Calculated properties

LDA run on cubic Ca3MgF8 (Pm-3m) (remark: doubtful: it includes the strain energy of another functional's geometry) finished: ΔE_mix vs. Fm-3m CaF2 and Fm-3m MgF2 = 28.57 meV atom⁻¹
PBE+D3(BJ) run on monoclinic Bi2In2As3Br3 (Cm), 2D slab, 3 layers finished: cleavage energy Ecl = 0.51 J/m^2